First-principles data

At the PBEsol on HSE06 geometries level, Ge on Y's site next to N on O's site in cubic Y2O3 (Ia-3) (charge +3, spin 1/2, on the Y site with 6 O at a mean 2.28 Å, about C1 symmetry, nucleus: Y with 5 O at 2.16 to 2.28 Å, 3.27 Å from the atom with the most spin) (remark: the isotropic part lacks core polarization) shows an isotropic HFCC of ⁸⁹Y of -0.82 MHz and an anisotropic ⁸⁹Y hyperfine parameter b (A∥ = a + 2b) of -0.37 MHz.